First-principles data

Mg2CdZnO4 (P-4m2), at 2 GPa / SCAN0 / theoretical smallest valence-to-conduction band gap at the same k-point 3.904 eV
AsNbO₄ (No. 36) / DFT (r2SCAN) / theoretical smallest valence-to-conduction band gap at the same k-point 2.696 eV